First-principles data

We ran CCSD(T)//ωB97X-D3(BJ) on the gas-phase dissociative electron attachment e⁻ + TaMe2 → TaMe + CH3⁻ (remark: not checked against measurements; spin-contaminated) and found that its minimum energy thermochemically required for the reaction at 0 K is 2.91 eV.
When a surface Ti atom (bonded to H and 8 Si, and to C and Zn of the adsorbate; 0.1 Å above the adsorbate-free surface's top heavy atom; one of 2 alike) beside intact adsorbed ZnEt2 on clean C54-TiSi2(001) slab (adsorbate coverage of 0.64 per nm²) is calculated with RPBE ΔSCF on r2SCAN+rVV10 geometries (remark: its lab check passed, but had no case like this; the thin slab distorts; the surface is metastable, as it has a lower form; its calibration, in a metal, may not carry over), the titanium 2p3/2 electron binding energy below the Fermi level after calibration against a single experimental peak is 454.06 eV.
We ran PBEsol on r2SCAN+rVV10 geometries on a zero-bias MIM junction of FE Hf0.5Zr0.5O2(111) (Pca2_1) with Ru(0001) on both sides (6 cation planes thick, ordered alloy, hcp Ru strained to fit the film, abrupt single-domain model, polarization counted from cubic fluorite, with 1 O removed for each outermost cation at its top interface, polarized away from the top interface) (remark: not checked against measurements; includes any change in the interface's reconstruction) and found that its energy of the oxygen-poor interface relative to the stoichiometric one (uncorrected, chemical potential set by O2 at 0 K) is 3.87 eV per O removed.
We ran r2SCAN on r2SCAN+rVV10 geometries on a C atom (bonded to 3 H and C; C-C 1.48 Å) of intact adsorbed acetylacetone (enol) on bare (0001) surface of α-Al2O3 (adsorbate coverage of 0.73 per nm²) (remark: at best metastable, as a reacted form is lower) and found that its ground-state q_Bader(C) is 0.03 e, its net Bader charge of the core-ionized carbon atom, core-hole charge included is -1.16 e and its core-hole-induced increase in the adsorbate's Bader electron count (overestimates CT) is 0.12.
When the reaction Al(C2H5)* + H* → Al* + C2H6* on Al/Sc-terminated Al3Sc(111) is calculated with rev-vdW-DF2 (remark: this method puts whole depositions too far uphill), the ΔE_rxn (species adsorbed separately) is 0.11 eV.
We ran PBEsol on HSE06 geometries on a complex of As incorporated on the Si sublattice and a F interstitial in α-quartz SiO2 (charge +1, spin 1/2, about C1 symmetry, nucleus: O with 1 As at 1.68 Å and 1 Si at 1.68 Å, 2.38 Å from the atom with the most spin) and found that its Fermi contact hyperfine coupling a_iso of ¹⁷O is -1.13 MHz, its A_dip(¹⁷O) (A∥ = A_iso + 2A_dip) is -9.66 MHz, its electric quadrupole interaction constant eQV_zz/h of O-17 is -8.80 MHz and its site spin magnetisation (Voronoi-cell integration) is 0.054 electrons.
When a H interstitial in sinoite (Si2ON2) is calculated with r2SCAN with HSE06 band edges (remark: a lower state may be missing; such peaks were too low in GaN), the peak emission energy Eem for hole capture at charge -1 (if radiative) is 1.32 eV.
When the gas-phase dissociative ionization e⁻ + InCl(NEt2) → In(NEt2) + Cl⁺ + 2 e⁻ is calculated with r2SCAN-D4//ωB97X-D3(BJ) (remark: not checked against measurements), the minimum energy thermochemically required for the reaction at 0 K is 15.67 eV.
When a Ga atom (bonded to 4 O at 1.83 to 1.88 Å) (the higher in coupling of 2 such) in amorphous In-Ga-Zn-O (In:Ga:Zn = 1:2:1) (defect-free, melt-quenched sample 2) is calculated with LAK on r2SCAN geometries (remark: such values missed their lab check; a learned potential made the glass), the ⁷¹Ga QCC (C_Q) is 11.5 MHz.
When gaseous CH2CHCHCCCH2 is calculated with PBE0-D3(BJ), the dipole moment μ is 0.26 D, the HOMO energy level is -6.46 eV, the theoretical H-L gap is 4.47 eV, the E_ZPE is 248.1 kJ/mol and the standard absolute entropy, 298 K is 329 J/(mol K).
When the EI fragmentation GaH(OH2) + e⁻ → [H2O]⁺ + GaH + 2e⁻ (gas phase) is calculated with B2GP-PLYP-D3(BJ)//ωB97X-D3(BJ) (remark: not checked against measurements), the minimum energy thermochemically required for the reaction at 0 K is 12.73 eV.
We ran RPBE on r2SCAN geometries on the recoil ejection of OH from the surface of amorphous HfO2 with 6.7 OH per nm² (kick along the outward normal to the group OH as a whole, which has 1 O-Hf bond to the surface and whose O lies 0.54 Å below the highest atom, 1.19 nm² cell at 0 K) (remark: not checked against measurements; a learned potential made the glass) and found that its ΔE for removal of neutral OH to infinity (all atoms frozen) is 5.51 eV.
When an O atom (bonded to 4 Zn; 3.76 Å from the defect) at interstitial H (charge +1; as a hydroxyl; nearest metals Zn at 2.5 Å, Zn at 2.5 Å, Zn at 2.6 Å, Zn at 2.7 Å and Ga at 3.2 Å) in amorphous In-Ga-Zn oxide (In:Ga:Zn = 1:1:4) is calculated with HSE06 on r2SCAN geometries (remark: such values missed their lab check; a learned potential made the glass), the ¹⁷O C_Q is 2.08 MHz.
When Sr_Zr at the 180° domain wall on (010) in polar orthorhombic ZrO2 (space group Pca2_1) (defect at (0, 0, 0) of the nonpolar prototype cell, charge state -2, one per 54 Å² of a Pbca-type wall that reverses the tetragonal pattern, keeps polar-layer registry and moves with O crossing the cation plane) is calculated with r2SCAN on r2SCAN+rVV10 geometries (remark: not checked against measurements), the total barrier to moving the same area of domain wall with no defect present is 0.688 eV.
When the exchange of a solute Mo atom with a neighboring Rh vacancy in Rh [Fm-3m] (jump vector (0, 0.5, 0.5) in fractional coordinates, jump length 2.69 Å) is calculated with r2SCAN + a wind-force scattering model (remark: this method missed its lab check; its sign is often wrong in transition metals), the K (= Z*w·ρ, j ∥ jump direction, negative along the electron flow) is 136 μΩ cm.
We ran PBE0-D3(BJ)/SMD//B3LYP-D4 on the aqueous cleavage of the Si-O bond of Si(OH)3-OH by acetic acid (3 further explicit waters, etchant at 1 mol/L, associative path) (remark: this method missed its lab check) and found that its ΔGRC relative to isolated reactants (T = 25 °C) is 11.8 kJ/mol, its Gibbs free energy difference ΔG at 25 °C of transition state 1 (Si-O formation accompanied by H transfer) with respect to the sum of the isolated reactants is 62.5 kJ/mol, its Gibbs free energy of the first intermediate (adduct) relative to the separated reactants at 25 °C is 50.7 kJ/mol, its ΔG of the second intermediate vs. separated reactants (adduct, 25 °C) is 50.6 kJ/mol, its free energy of the second transition state (Si–O bond breaking) relative to the isolated reactants at 25 °C is 65.5 kJ/mol and its relative Gibbs energy of the post-reaction complex (25 °C, separated reactants as zero) is 29.8 kJ/mol.
When the unimolecular decomposition of TeOF4(g) to TeOF3(g) and F(g) is calculated with B2GP-PLYP-D3(BJ)//ωB97X-D3(BJ) (remark: not checked against measurements), the D_0 is 3.16 eV.
We ran PBE0-D3(BJ) on r2SCAN+rVV10 geometries on the reaction Si-O + NH3 → Si-NH2 + H-O of one molecule with one Si-O bond in porous organosilicate glass (SiCOH) with two methyl groups to three Si (modelled as Si27C18O45H54) (at one 1.64 Å bond picked for a low transition state, with the attacked Si bonded to 3 O and 1 C, and the leaving O to 2 Si at an angle of 131° to the bond) (remark: the glass is a bond-switching model) and found that its theoretical Eg(Γ) before the molecule arrives is 7.77 eV, its theoretical zone-center band gap of the supercell with the intact molecule next to the reaction site is 6.38 eV, its theoretical E_LUMO − E_HOMO at Γ for the TS cell is 6.68 eV and its theoretical product-state energy gap of the cell at the Gamma point is 7.29 eV.
We ran RPBE//rev-vdW-DF2 on the reaction 15 Ni2Si(s) + Ni(Me-amd)2(g) → Ni31Si12(s) + Si3N4(s) + 7/2 C(s) + 9/2 CH4(g) (Me-amd: N,N'-dimethylacetamidinate) (remark: this method missed its lab check, putting depositions too far uphill) and found that its reaction energy (electronic) is -7.14 eV, its ΔG_rxn (200 °C, each gas at 1 bar) is -8.97 eV, its ΔG_rxn (300 °C, each gas at 1 bar) is -9.28 eV and its ΔG_rxn (400 °C, each gas at 1 bar) is -9.58 eV.
When Mo(CO)6 adsorbed on a full inhibitor layer of aniline (bound by aniline → C6H6N* + ½ H2; 2.6 per nm²), less one molecule per cell, on bare (110) face of molybdenum (A = 1.54 nm² per cell) is calculated with optB88-vdW//r2SCAN+rVV10 (remark: not checked against measurements), the ΔE_ads for the molecularly adsorbed state (negative = stable) is -0.67 eV.
We ran DFT-r2SCAN on F at the coincidence-site interface formed by joining Mo(110) to Ti(0001) (most favorable interstitial site, one solute per 1.05 nm² of interface, 15:14 coincidence of surface cells, twist angle 0.4°, in-plane strains of 1.4% and -0.6% in Ti) (remark: not checked against measurements; an idealized interface, with no sites tried inside the Ti; the partner has distorted; a lower, rearranged form isn't counted) and found that its ΔE_seg (bulk Mo substitutional reference, negative = exothermic segregation) is -4.94 eV.
When F_i defect in amorphous In-Ga-Zn oxide, cation ratio In:Ga:Zn = 1:3:2 (fluoride site at q = -1, bond lengths F–Zn 2.07 and 2.24 Å, F–Ga 2.09 Å, EF at the CBM, referenced to ½F2) is calculated with DFT-HSE06 (remark: a learned potential made the glass; not checked against measurements; one site in one model), the charged-state formation energy (q = -1) is -3.53 eV.
When P42/nmc tetragonal ZrO2 containing 6.25% lanthanum and 3.12% tungsten on the metal sites (zero external stress, random alloy modelled by one Zr29La2WO64 SQS) is calculated with DFT-PBEsol (remark: not checked against measurements), the smallest pseudocubic lattice constant is 5.111 Å, the intermediate pseudocubic lattice constant is 5.111 Å and the maximum pseudocubic lattice parameter is 5.208 Å.
We ran vdW-DF2 on AlCl3 on unpassivated, bare Au(111) (molecular adsorption, coverage 0.86 nm⁻²) (remark: the same calculation in r2SCAN+rVV10 missed its lab check; the real surface's reconstruction is left out; counts from the monomer, though the vapour can be largely dimers) and found that its binding energy to the surface (negative if bound) is -0.73 eV.